the gas-phase insertion PtCl2(CO)2 + GeH2 → Pt(GeH2Cl)Cl(CO)2 | ωB97X-D3(BJ) | Pt-Cl distance (reacting bond in the first reactant): 2.28 Å | Pt-Cl Mayer bond order (reacting bond in the first reactant): 0.81 | Hirshfeld charge on the Pt in the first reactant: 0.33 e